Calculated properties

| formula | symmetry | system | experiment | functional | remark | result |
|---|---|---|---|---|---|---|
| Ba3TiO5 | I4/mcm | -0.5% biaxial strain in the (110) plane | - | PBE | - | lattice strain perpendicular to the (110) planes 0.455 % |
| hexagonal Lu3Gd2Si3 | No. 193 | - | - | PBE+U | - | unit-cell parameter a 8.361 angstrom; unit-cell parameter c 6.355 angstrom |
| trigonal Mn4V2O9 | No. 165 | - | - | r²SCAN | - | largest single-site spin moment (m_max) 4.420 Bohr magnetons |
| rhombohedral LaYAl2O6 | No. 155 | biaxial ε_∥ = +2.4%, (0001) plane | - | PBEsol | - | calculated energy gap 4.43 eV |
| orthorhombic MnTiO4 | No. 65 | biaxial ε_∥ = +1.6%, (100) plane | - | LDA | - | largest single-site spin moment (m_max) 2.495 Bohr magnetons; strain-induced change in total energy 8.723 meV per atom; mean in-plane normal stress in the tension-positive convention 9.373 GPa |
| tetragonal In5AlP6 | No. 115 | at a pressure of 6 GPa | - | PBEsol | - | calculated E_g^dir 1.286 eV |
| orthorhombic ordered Sc0.6Al0.4N | No. 71 | shear strain of +1.5% between the [100] and [001] directions | - | r²SCAN | - | calculated E_g^dir 1.546 eV |
| monoclinic CuInW2O8 | No. 15 | - | - | PBEsol | doubtful | distance from copper to the closest atom in its first coordination shell 2.039 angstrom |
| cubic GeTe | Fm-3m | - | GeTe (R3m): formation enthalpy = -33.5 kJ/mol, or -0.174 eV/atom | LDA | - | ΔH_f -0.08 eV per atom |
| monoclinic ordered Hf0.5Zr0.25Ti0.25O2 | No. 3 | biaxial ε_∥ = -2%, (001) plane | - | PBEsol | - | mean in-plane normal stress in the tension-positive convention -5.520 GPa |
| hexagonal TiCoGe | No. 189 | - | - | LDA | - | net spin moment 0.00 μB/atom |
| hexagonal LaRu3Si2 | No. 191 | - | - | rSCAN | - | density of states within about 0.2 eV of the Fermi energy 0.839 states/eV per atom |
| rhombohedral ordered AlP0.25As0.5Sb0.25 | No. 160 | +1% [0001] uniaxial strain, lateral dimensions fixed | - | GFN1-xTB (tight binding) | without LO-TO splitting | top zone-centre optical mode 403 cm^-1 |
| trigonal Al3PAsSb | No. 156 | shear strain of +0.75% between the [0001] and [11-20] directions | - | PET-OMAD-S (machine-learned potential) | without LO-TO splitting | top zone-centre optical mode 415 cm^-1 |
| trigonal In2GaSb3 | No. 156 | - | - | r²SCAN | - | calculated energy gap 0.00 eV |
| BiAl3O6 | R3 | - | - | PBE+D3(BJ) | doubtful: it includes the strain energy of another functional's geometry | ΔH_f -2.46 eV per atom |